In2AlN3 (P-3m1), (11-20) surface, 9.4 Å film
functional: HSE06
ionization potential: 4.9 eV

trigonal MgO3Zn2 (P-3m1), (11-20) face, 4.5 Å thick film
functional: r2SCAN+D3(BJ)
surface energy σ: 2.4 J m⁻²

orthorhombic CoPTe (Pmn2_1), (100) face, 3.6 Å thick film
functional: PBEsol+DMFT
highest long-lived on-site d-electron moment in the paramagnetic (PM) phase: 0.269 μB
largest instantaneous d-electron local moment: 1.426 μB
quasiparticle mass enhancement factor m*/mb: 1.343

Hf5MoN6 (P-62m)
functional: HLE17
density of states within about 0.4 eV of the Fermi energy: 0.337 states/eV per atom

Hf3V2S10 (C2/m), sheet, 1 layer
functional: r²SCAN
remark: doubtful: it includes the strain energy of another functional's geometry
ΔHf: -1.5 eV/atom

ScTeS (Cmcm), Cl substituting for Te, 1 in 12
functional: PBEsol
energy of substitution: -1.4 eV

trigonal Ga2PdPt3Y2 (P3m1)
functional: OFR2
density of states within about 0.4 eV of the Fermi energy: 0.488 states/eV per atom

monoclinic Cu2SiTe3 (Cc), (010) face, 18.7 Å thick film
functional: mBEEF
calculated band gap: 0.0 eV

YIr5 (P6/mmm)
functional: PBEsol
ΔHf: -0.2 eV/atom

tetragonal CrTiV2 (P4/mmm), (110) face, 8.3 Å thick film
functional: PET-OMat-S (machine-learned potential)
surface energy σ: 2.2 J m⁻²

Ca2NBr (R-3m)
functional: PBEsol
atomic volume: 20 Å^3/atom

Sc2CuS (Cmcm)
functional: HSEsol
calculated band gap: 0.0 eV

tetragonal GeNi5S2 (I4/mmm)
functional: rVV10
lowest optical phonon frequency at Γ (imaginary shown as negative): 88.66 cm⁻¹

Li4IrO4 (I4/m)
functional: TASK
remark: not the ground state; doubtful
effective mass of electrons: 6.59 mₑ

YbCdGe (P31m), neutral Yb-on-Cd antisite, 27-atom cell
functional: r²SCAN
remark: doubtful
density of states within about 0.4 eV of the Fermi energy: 0.091 states/eV per atom

ZrNb4VN6 (R3), neutral Nb-on-Zr antisite, 48-atom cell
functional: PBEsol+DMFT
highest long-lived on-site d-electron moment in the paramagnetic (PM) phase: 0.369 μB
largest instantaneous d-electron local moment: 1.720 μB